- Ag2 Ca1 Te2 in P-3m1: the RPA on a reaction (on r2SCAN's orbitals) RPA energy release (−ΔE) for the O2 uptake reaction 5.52 eV per molecule